HfZrVRe3 [P63mc] by LDA (remark: doubtful: it includes the strain energy of another functional's geometry) → energy of mixing from Hf2VRe3 and Zr2VRe3 in the P63/mmc structure -0.029 meV/atom